Simulation summary

Crystal  Space group  Case  Theory  Remark  Result
TaN  P6̄m2  Ir diffusing by the vacancy mechanism, substitutional on the N site, paired with a N vacancy, chemical potentials limited by the elemental phases or spontaneous vacancy formation, competing compounds neglected  r²SCAN  this method missed its lab check; diffusion in real samples may be far faster  Ta-rich activation energy for diffusion via equilibrium vacancies 5.23 eV; N-rich activation energy for diffusion via equilibrium vacancies 7.89 eV
the aqueous cleavage of the Sn-O bond of Sn(CH3)(OH)2-OSn(OH)2CH3 (a cluster model of a tin-oxo resist) by water  -  3 further explicit waters, in pure water, hydrolysis  ωB97M-V/SMD//B3LYP-D4  this method missed its lab check; includes the metal's uptake of water; the metal may hold too few waters; forms with a further bridge, which can be much lower, were left out  G_rel of the reactant complex (RC) at 25 °C, with the infinitely separated reactants set to zero -15.8 kJ mol⁻¹; free energy change from the separate reactants to the Sn-O bond-breaking transition state at 25 °C 3.9 kJ mol⁻¹; Gibbs free energy change from the separated reactants to the product complex at 25 °C -6.3 kJ mol⁻¹
amorphous In-Ga oxide (In:Ga = 3:1)  -  Ga atom (bonded to 4 O; 3.39 Å from the defect) at an O vacancy with one H 3.7 Å away (charge -1; as H on metal; the missing O was bonded to 2 In and 1 Ga; the metals nearest to the vacant site are In at 2.0 Å, In at 2.0 Å, In at 3.4 Å, In at 3.4 Å and In at 3.5 Å)  r²SCAN  such values missed their lab check; a learned potential made the glass; metals trap two of the electrons, and in HSE06 such forms are almost never as stable as charge +1; the sign means little, as η is near 1  ⁷¹Ga C_Q -9.6 MHz; asymmetry parameter of the nuclear quadrupole interaction 0.96
a-InGaO (In:Ga = 1:5)  -  O atom (bonded to 1 In and 2 Ga at 1.90 to 2.26 Å), pristine structure from quench run 4  r2SCAN with semicore states  such values missed their lab check; a learned potential made the glass  ¹⁷O quadrupolar coupling constant C_Q 1.80 MHz
3C-GaP  -  vacancy on the Ga sublattice neighboring a H interstitial defect, charge -1, spin 1/2, about Cs symmetry, nucleus: P with 4 Ga at 2.36 to 2.38 Å, 3.8 Å from the atom with the most spin  HSE06  the isotropic part lacks core polarization  ³¹P Fermi contact hyperfine constant 34.3 MHz; dipolar ³¹P hyperfine coupling T (A∥ = A_iso + 2T) 16.0 MHz
beta-Si₃N₄  -  As substituting for Si, q = -3, As displaced from the lattice site on relaxation, similar to a vacancy–interstitial complex  HSE06 (partly with r2SCAN force constants) + T-matrix  not checked against measurements; the defect's scattering is probably a little low; a charged defect's resonance can depend on the cell's size; this method makes the pure crystal's conductivity far too high  lowest frequency of resonant phonon scattering, identified from phase shifts, sharp or broad 3.0 THz
wurtzite AlN  -  Y substituting for Al neighboring a vacancy on the N sublattice, +2 charge state, S = 1/2, symmetry close to Cs  HSE06  -  spin population summed over all Al atoms 0.55 electrons; spin population summed over all N atoms 0.25 electrons; spin population summed over all Y atoms 0.21 electrons
the aqueous equilibrium [WO3(C6H4O2)(H2O)]²⁻ + C6H6O2 ⇌ [WO2(C6H4O2)2]²⁻ + 2 H2O  -  ligand, in any protonation state: catecholate  r2SCAN-D4/SMD//B3LYP-D4 with no outer waters  not checked against measurements, and ωB97M-V/SMD's mean absolute error on binding constants is 9.3 log units  log K at 25 °C 8.3
TiTaN₂  I4₁/amd  Sb diffusing by the vacancy mechanism, ordered alloy, substitutional on the N site, paired with a N vacancy  optB86b-vdW on r2SCAN geometries  the same calculation in r2SCAN missed its lab check; diffusion in real samples may be far faster  diffusion activation energy at the equilibrium vacancy concentration, N₂ reference 4.28 eV
Si–N bond cleavage by aqueous H₂F₃⁻ in the silicon nitride cluster model Si(NHSiH₃)F₂-NHSiH₃  -  3 extra explicit H2O, [etchant] = 1 M, associative pathway  PBE0-D3(BJ)/SMD//B3LYP-D4  this method missed its lab check; in ωB97M-V/SMD it lies below a neighboring minimum, so is no barrier from that side  ΔG‡ of TS4 measured from the separated reactants at 25 °C (step with 2 H transfers) -23.6 kJ mol⁻¹
ferroelectric Pca2_1 Hf₀.₅Zr₀.₅O₂(001) film sandwiched between Ti-terminated TiN(111) electrodes under short-circuit conditions  -  8 cation planes thick, ordered alloy, rock-salt TiN strained to fit the film, abrupt single-domain model, polarization counted from cubic fluorite, polarized from bottom to top, with one O vacancy between cation planes 2 and 3 from the bottom, on a site that is fourfold in the bulk, one per 79 Å², neutral cell  PBEsol with a finer k-mesh on r2SCAN+rVV10 geometries  not checked against measurements; the film became distorted at an interface  uncorrected vacancy formation energy referenced to O₂ at 0 K 6.09 eV
α-cristobalite SiO2(101) with 4.9 single silanols per nm²  -  band of the antisymmetric C-H stretch of CH3 bonded to N (the 3rd highest in wavenumber of 3 such; one mode per cell) at the reacting site after the step Hf-O-H* + SiH(NMe2)3 → Hf-O-SiH(NMe2)2* + HNMe2 (earlier: HfCl4 binds at O-H and loses Cl as HCl, then H2O replaces the grafted group's Cl with OH, releasing HCl (three times)), 1.6 nm² cell  PBEsol  not checked against measurements; the product may have lower forms  IIR per cell (E ⊥ surface) 0.4 km/mol
Si₀.₅Ge₀.₅(100)-(2×1) surface, each dimer atom capped by one Cl  -  etch step Cl(g) → Cl (on the site's own Ge), with none of the surface's bonds parted, though Ge-Ge is stretched to 3.0 Å (the first reaction of Cl• near the Ge-Si dimer bond of (*Ge)2(*SiCl)GeCl), site Ge initially bonded to Cl (2.16 Å), Ge (2.44 Å), Ge (2.45 Å) and Si (2.47 Å), 1.22 nm² cell  r2SCAN+rVV10  one random arrangement of the alloy; without the halogen atom's spin-orbit coupling  change in zero-point energy on adsorption, before reaction 0.01 eV
amorphous oxide with a metal composition of In:Ga:Zn = 2:1:3  -  O atom (bonded to 1 In, 1 Ga and 2 Zn; 3.21 Å from the defect) at interstitial H (charge +1; as a hydroxyl; nearest metals Zn at 2.4 Å, Zn at 2.5 Å, In at 2.5 Å, Ga at 2.7 Å and In at 2.7 Å)  r²SCAN  not checked against measurements; a learned potential made the glass; includes a lasting rearrangement of the glass; without the cell's charged background, about 0.2 eV higher per unit of positive charge; with the core hole its sign may differ  initial-state oxygen 1s core-electron binding energy minus its mean value in the film without defects -0.31 eV; O 1s binding energy shift without final-state effects, relative to the same atom in the absence of the defect 0.05 eV
2H-phase MoS₂ (P63/mmc) with 1.56% As-for-S substitution (dopant concentration 5.8×10²⁰ cm⁻³)  -  layered bulk, periodic dopants (q = 0), undoped r2SCAN+rVV10 cell, w/o SOC  TASK on r2SCAN+rVV10 geometries  the same calculation in HSE06 missed its lab check  hole optical mass 0.846 m_0; plasma energy Ep without background dielectric screening 0.969 eV
ZrN  Fm3̄m  unsupported 2.29-nm-thick nanosheet with (100) faces, made, number of atomic layers: 10, T: 300 K, transport axis: [001]  PBEsol on rescaled r2SCAN geometries  not checked against measurements  ballistic conductance per unit width at E − EF = -0.2 eV 27.1 G₀/nm; ballistic conductance per unit width at E − EF = -0.1 eV 27.8 G₀/nm; ballistic conductance per unit width at E − EF = +0.1 eV 29.6 G₀/nm; ballistic conductance per unit width at E − EF = +0.2 eV 29.6 G₀/nm
bismuth volume diffusion in crystalline fcc rhodium  -  -  PBEsol  the same calculation in r2SCAN missed its lab check  Em(Bi_Rh–V_Rh) 2.11 eV
the gas-phase protolysis MoO(OH)Cl3 + H2O → MoO(OH)2Cl2 + HCl  -  -  transition-state theory with Eckart tunneling on PW6B95-D3(BJ)//ωB97X-D3(BJ)  the same calculation in ωB97M-V missed its lab check on rates  common logarithm of the high-pressure limiting rate coefficient in cm³ molecule⁻¹ s⁻¹ at 100 °C -15.3; common logarithm of the high-pressure limiting rate coefficient in cm³ molecule⁻¹ s⁻¹ at 200 °C -15.1; common logarithm of the high-pressure limiting rate coefficient in cm³ molecule⁻¹ s⁻¹ at 300 °C -14.9; common logarithm of the high-pressure limiting rate coefficient in cm³ molecule⁻¹ s⁻¹ at 400 °C -14.7
exchange reaction WH₂(O)F₂(g) + SiH₄(g) → WH₃(O)F(g) + SiH₃F(g)  -  -  PBE0-D3(BJ)//ωB97X-D3(BJ)  not checked against measurements  molar reaction enthalpy ΔrH at T = 298 K -29.7 kJ mol⁻¹
reaction of RuClF₄ with HCl to form RuCl₂F₃ and HF in the gas phase  -  -  transition-state theory with Eckart tunneling on PW6B95-D3(BJ)//ωB97X-D3(BJ)  the same calculation in ωB97M-V missed its lab check on rates; overstated, as the saddle lies below the reactants  common logarithm of the high-pressure limiting rate coefficient in cm³ molecule⁻¹ s⁻¹ at 100 °C -9.8; common logarithm of the high-pressure limiting rate coefficient in cm³ molecule⁻¹ s⁻¹ at 200 °C -10.3; common logarithm of the high-pressure limiting rate coefficient in cm³ molecule⁻¹ s⁻¹ at 300 °C -10.8; common logarithm of the high-pressure limiting rate coefficient in cm³ molecule⁻¹ s⁻¹ at 400 °C -11.1
gaseous IrH2Cl2  -  name: dichlorodihydridoiridium  binary-encounter-Bethe (BEB) theory on G0W0 levels//ωB97X-D3(BJ)  not checked against measurements  peak electron-impact total ionization cross section (TICS) 14.1 Å²; electron energy at the ionization cross section maximum 70 eV
4H-SiC  -  vanadium substituting for Si neighboring a C self-interstitial, 4H polytype, charge +1, spin 1, on the quasi-cubic site of Si, about C3v symmetry, nucleus: C with 1 C at 1.32 Å and 1 V at 1.75 Å, part of the defect, 1.75 Å from the atom with the most spin  HSE06  the ground state is unsure  A(¹³C) principal value (smallest in magnitude) 4.78 MHz; ¹³C hyperfine tensor eigenvalue with the second-largest absolute value 4.78 MHz; A(¹³C) principal value (largest in magnitude) -15.7 MHz; core contribution to A_iso(¹³C) -19.4 MHz
zircon-type HfSiO₄  -  P substituting for Si neighboring Ti substituting for Hf, charge -2, spin 1/2, about C1 symmetry, nucleus: O with 1 Si at 1.62 Å, 1 Ti at 2.05 Å and 1 Hf at 2.21 Å, 2.05 Å from the atom with the most spin  r2SCAN on HSE06 geometries  the sign means little, as η is near 1  ¹⁷O quadrupole coupling constant 2.31 MHz
fluorinated (1̄11) surface of monoclinic HfO₂ with 18.3 F atoms per nm²  -  etch step HBr(g) → Br (on 1 Hf) + H (on 1 O), with the surface's Hf-F and Hf-F formed, and O-Hf and Hf-F parted (HBr splitting its H-Br bond, starting over Hf and O), 1.31 nm^2 surface supercell  HSE06-D3(BJ)//r2SCAN+rVV10  not checked against measurements; a higher saddle may lie on the way; the saddle covers only a later part of the step; the surface is metastable, as it has a lower form  intrinsic activation energy (relative to the adsorbed reactant) 1.06 eV; saddle-point energy relative to the separated reactants 0.67 eV; highest overall barrier between any state and a later state on the energy profile 1.06 eV
amorphous In-Ga-Zn oxide (In:Ga:Zn = 1:1:4)  -  Ga atom (bonded to 4 O; 3.66 Å from the defect) at interstitial H (charge -1; as a hydroxyl; nearest metals Zn at 2.4 Å, Ga at 2.6 Å, Zn at 2.6 Å, Ga at 2.7 Å and Zn at 2.8 Å)  HSE06 on r2SCAN geometries  such values missed their lab check; a learned potential made the glass; the structure isn't a minimum in HSE06; it may ionize in a larger cell; metals trap two of the electrons, and in HSE06 such forms are almost never as stable as charge +1; includes a lasting rearrangement of the glass  ⁷¹Ga C_Q 10.4 MHz
diffusion of the interstitial H in bulk fluorite NiSi2  -  -  RPBE  not checked against measurements  migration activation energy 0.18 eV
AlH3(N(CH3)3) adsorbed on Al-terminated D023-ZrAl3(110)  -  -  detailed balance with unit sticking on RPBE//rev-vdW-DF2  the same calculation in rev-vdW-DF2 missed its lab check on binding energies; some starts fell apart, so it may be short-lived  log10(k_des/s⁻¹) at 200 °C 8.4; log10(k_des/s⁻¹) at 300 °C 10.0; log10(k_des/s⁻¹) at 400 °C 11.0
CH2CHCH adsorbed on Al/Ir-terminated IrAl(110) precovered with 5.9 Al(CH3) per nm²  -  1.02 nm² cell  rev-vdW-DF2  this method missed its lab check on clean surfaces  reaction energy of formation from gaseous CH₄ and gaseous H₂ 4.18 eV; change in adsorption energy relative to the clean surface (positive = weaker binding) 1.38 eV
perovskite KTaO3  -  (110) film at -2% biaxial strain, space group Cmmm, pseudocubic axes a ≤ b  PBEsol on r2SCAN+rVV10 geometries  not checked against measurements  mean Born dynamical charge of oxygen in the a direction -3.28 e; average Z*bb(O) -3.28 e; mean Z*cc(O) -3.33 e
the reaction Hf(NH2)Cl2* → Hf(HCl)(NH)Cl* on Hf/N-terminated HfN(100)  -  -  optB88-vdW//rev-vdW-DF2  the same calculation in rev-vdW-DF2 missed its lab check; the path's real top is probably higher; only an estimate, as no saddle converged  forward barrier Ea,fwd, referenced to the adsorbed reactant 2.22 eV
substitutional Pd at a site 4.6 Å below the Nb(110) surface  -  -  rev-vdW-DF2  -  Pd height above the topmost atoms of the clean surface -4.59 Å; Pd displacement from the ideal lattice site 0.01 Å; shortest d(Pd–Nb) 2.85 Å; net Bader charge of Pd -1.22 e; largest atomic displacement in the host lattice 0.05 Å
cluster of 6 Ti atoms on the clean rutile TiO₂(110) surface  -  lowest-energy structure found, unreacted with the surface  rev-vdW-DF2  the same calculation in r2SCAN+rVV10 missed its lab check; the intact adatom is only metastable; a larger cell may hold a lower, longer shape; rests on an intact structure that is metastable against reacting with the surface; depends on the slab's thickness  cluster binding energy per atom vs. separated adatoms on the surface (positive = bound) -0.64 eV